Computed values

We ran DD-RSH-CAM on chromium substituting for magnesium in tetragonal AgMg₂AlSe₄ in I4̄2m, #121 and found that its donor level (0/+) above E_v is 0.40 eV and its acceptor level (-/0) below E_c is 0.45 eV.